{"formula": "V3Mo8", "sg": "#12", "case": "Ti_{V} center (site 2 of 2), 1/9 substitution", "xc": "DFT-LDA", "N(E) within ~0.4 eV of E_F [states/eV per atom]": 0.594}
{"formula": "Na2TcI6", "sg": "#148", "xc": "OFR2", "N(E) within ~0.4 eV of E_F [states/eV per atom]": 0.847}
{"formula": "BaNi2Ga2", "sg": "#63", "case": "neutral B_{i} center, 30-atom host supercell", "xc": "r²SCAN", "N(E) within ~0.4 eV of E_F [states/eV per atom]": 0.567}
{"formula": "Nb2IrPdSi2", "sg": "#26", "case": "Zn_{Si} center (site 1 of 2), 1/8 substitution", "xc": "HSE", "N(E) within ~0.4 eV of E_F [states/eV per atom]": 0.307}
{"formula": "YScAgCu", "sg": "#99", "xc": "SG4", "N(E) within ~0.4 eV of E_F [states/eV per atom]": 0.853}
{"formula": "WTiMo2Se8", "sg": "Cm", "case": "Sb substituting for Se (site 4 of 8), 1 in 16", "xc": "vdW-DF3-opt1", "N(E) within ~0.4 eV of E_F [states/eV per atom]": 0.358}
{"formula": "Sc6ZnSe5", "sg": "C2/m", "xc": "vdW-DF2", "N(E) within ~0.4 eV of E_F [states/eV per atom]": 0.479}
{"formula": "Ca3Ir4Ge4", "sg": "#217", "xc": "HSE", "N(E) within ~0.4 eV of E_F [states/eV per atom]": 0.364}